Simulation summary

La4H8Br3Cl in Pm, No. 6 | vdW-DF-cx (remark: doubtful: it includes the strain energy of another functional's geometry) | E_form -1.33 eV atom⁻¹
magnesium copper oxide MgCu3O4 in Pm-3m, No. 221 | DFT (r2SCAN) | E_form -1.24 eV atom⁻¹
CuHg2InSe4 in Cm | MACE-MPA-0 (machine-learned potential) | E_form -0.31 eV atom⁻¹
Pd3Ni5 in R-3m | DFT (r2SCAN) (remark: doubtful: it includes the strain energy of another functional's geometry) | E_form 0.07 eV atom⁻¹
yttrium scandium zirconium antimonide YSc2ZrSb2 in I4mm, No. 107 | DFT (r2SCAN) | E_form -0.86 eV atom⁻¹
Ba3SiS4O in R3m, No. 160 | SevenNet-0+D3(BJ) (machine-learned potential) | E_form -2.04 eV atom⁻¹
platinum palladium nickel silicide PtPdNi2Si4 in Pm, No. 6 | DFT (r2SCAN) | E_form -0.53 eV atom⁻¹
silver gold aluminum oxide AgAuAl2O4 in P-6m2, No. 187 | hybrid DFT (HSE06) | E_form -2.02 eV atom⁻¹
Sr-Pd-Ga-Sn compound SrPd2GaSn in P4/nmm, No. 129 | PET-MAD-S 1.6 (machine-learned potential) | E_form -0.75 eV atom⁻¹
In3Al3GaP2As5 in Cm | DFT (LDA) (remark: doubtful: it includes the strain energy of another functional's geometry) | E_form -0.34 eV atom⁻¹
Pd2AuCu4 in Cmcm | DFT (r2SCAN) | E_form -0.10 eV atom⁻¹
V6Mo in R-3 | MACE-MPA-0 (machine-learned potential) | E_form -0.04 eV atom⁻¹